Simulation summary

Q: What does DFT (LDA) give for α-C2Y ((100) in-plane biaxial strain of +3%, no out-of-plane cell relaxation)?
A: The density of states within about 0.2 eV of the Fermi energy is 0.282 states/eV per atom and the average v_F is 8.812 10⁵ m/s.

Q: What does DFT (LDA) give for trigonal C2Hf2NTi [P3m1]?
A: The density of states within about 0.2 eV of the Fermi energy is 0.215 states/eV per atom.

Task: estimate the PBE+D3(BJ) result for rhombohedral AsCdGeP [R3m] (under an applied pressure of 2 GPa).
Answer: density of states within about 0.2 eV of the Fermi energy 0.186 states/eV per atom and average v_F 3.948 10⁵ m/s

Task: estimate the WC result for tetragonal LaO2TeTi [P4/mmm].
Answer: density of states within about 0.2 eV of the Fermi energy 0.433 states/eV per atom

Q: What does DFT-r2SCAN give for FeB-type HfSi [Pnma] (+1% [100] uniaxial strain)?
A: The density of states within about 0.2 eV of the Fermi energy is 0.211 states/eV per atom, the strain energy per atom is 0.962 meV atom⁻¹ and the uniaxial stress (+ tensile, − compressive) is 1.920 GPa.

Q: What does DFT-PBEsol give for NbSiC2 [P3m1] (+1.5% uniaxial strain along [1-100])?
A: The density of states within about 0.2 eV of the Fermi energy is 0.226 states/eV per atom, the strain energy per atom is 2.349 meV atom⁻¹ and the uniaxial stress (+ tensile, − compressive) is 4.237 GPa.

Q: What does DFT-PBE give for tetragonal TiMoCoAu intermetallic [P4mm] ((001) in-plane biaxial strain of +1.6%, no out-of-plane cell relaxation)?
A: The density of states within about 0.2 eV of the Fermi energy is 1.074 states/eV per atom, the average v_F is 2.485 10⁵ m/s, the strain energy per atom is 9.153 meV atom⁻¹ and the mean in-plane stress (negative in compression) is 6.137 GPa.

Task: estimate the DFT-PBE result for orthorhombic Ge2NbSi2Ti [F222].
Answer: density of states within about 0.2 eV of the Fermi energy 0.295 states/eV per atom, modulus of rigidity (Hill average) 106.0 GPa and polycrystalline Young's modulus (Hill) 254.3 GPa

Task: estimate the DFT (LDA) result for orthorhombic AgInCuSn intermetallic [Pmn21] (+1.2% shear deformation between [100] and [010]).
Answer: density of states within about 0.2 eV of the Fermi energy 0.346 states/eV per atom, strain energy per atom 0.320 meV atom⁻¹ and τ_shear 0.398 GPa

Q: What does AM05 give for L12 AgCu3 [Pm-3m] ((001) biaxial strain, ε = +2%) (remark: doubtful)?
A: The density of states within about 0.2 eV of the Fermi energy is 0.268 states/eV per atom.

Q: What does r2SCAN+rVV10 give for tetragonal NbCo2Pt intermetallic [P4/mmm] (lattice parameters set to NbCo2Ni values)?
A: The density of states within about 0.2 eV of the Fermi energy is 0.284 states/eV per atom, the average v_F is 4.209 10⁵ m/s, the spin polarization around the Fermi energy is -63.80 % and the highest spin moment of any atom is 0.649 μB.

Q: What does SCAN give for orthorhombic tin silicide Sn2Si [Imma] (ε = +1% along [010], all other strain components zero)?
A: The density of states within about 0.2 eV of the Fermi energy is 0.069 states/eV per atom.

Q: What does vdW-DF-C09 give for tetragonal MoS6Te [P4/mmm] (under an applied pressure of 4 GPa) (remark: doubtful)?
A: The density of states within about 0.2 eV of the Fermi energy is 0.707 states/eV per atom.

Q: What does DFT-PBEsol give for rhombohedral hafnium zirconium tungsten carbide HfZr3WC5 [R3m] (ε = +3% along [11-20], all other strain components zero)?
A: The density of states within about 0.2 eV of the Fermi energy is 0.233 states/eV per atom, the strain energy per atom is 16.05 meV atom⁻¹ and the uniaxial stress (+ tensile, − compressive) is 13.91 GPa.

Q: What does DFT-r2SCAN give for orthorhombic titanium tungsten niobium silicide TiW2NbSi4 [Pmm2] (+1% [010] uniaxial strain)?
A: The density of states within about 0.2 eV of the Fermi energy is 0.437 states/eV per atom, the strain energy per atom is 1.053 meV atom⁻¹ and the uniaxial stress (+ tensile, − compressive) is 2.389 GPa.

Q: What does DFT-PBE give for W2CrN3 [P-6m2] (remark: not the ground state)?
A: The density of states within about 0.2 eV of the Fermi energy is 0.753 states/eV per atom, the spin polarization around the Fermi energy is 42.71 %, the highest spin moment of any atom is 1.682 μB, the free-carrier plasma energy averaged over all directions is 3.911 eV, the bare in-plane plasma frequency ω_p,ab is 3.870 eV and the (ρλ)_avg over directions is 10.33 10⁻¹⁶ Ω m².

Task: estimate the DFT-PBEsol result for rhombohedral BiCe2Sb [R-3m] (remark: doubtful).
Answer: density of states within about 0.2 eV of the Fermi energy 3.367 states/eV per atom and spin polarization around the Fermi energy 88.26 %

Q: What does WC give for Hf2Ti3N5 [C2/m] (-2.4% biaxial strain in the (001) plane)?
A: The density of states within about 0.2 eV of the Fermi energy is 0.387 states/eV per atom, the strain energy per atom is 22.43 meV atom⁻¹ and the mean in-plane stress (negative in compression) is -14.99 GPa.

Task: estimate the LAK result for monoclinic tantalum niobium nitride Ta5NbN3 [Cm] ((001) biaxial strain, ε = -1%).
Answer: density of states within about 0.2 eV of the Fermi energy 0.319 states/eV per atom

Task: estimate the DFT-PBEsol result for cubic As [Pm-3m] (remark: doubtful).
Answer: density of states within about 0.2 eV of the Fermi energy 0.423 states/eV per atom

Q: What does DFT-PBEsol give for rhombohedral W4CoCu intermetallic [R-3m]?
A: The density of states within about 0.2 eV of the Fermi energy is 1.074 states/eV per atom, the spin polarization around the Fermi energy is -5.37 % and the highest spin moment of any atom is 0.662 μB.

Task: estimate the rSCAN result for Fe4Co [R-3m] (-3.6% biaxial strain in the (0001) plane, other dimensions held) (remark: doubtful).
Answer: density of states within about 0.2 eV of the Fermi energy 1.427 states/eV per atom

Task: estimate the DFT-PBE result for orthorhombic WRuCuAl intermetallic [Pmmm] (under an applied pressure of 5 GPa).
Answer: density of states within about 0.2 eV of the Fermi energy 0.474 states/eV per atom and average v_F 5.047 10⁵ m/s

Q: What does WC give for SiSbI [P3m1]?
A: The density of states within about 0.2 eV of the Fermi energy is 0.469 states/eV per atom and the average v_F is 5.642 10⁵ m/s.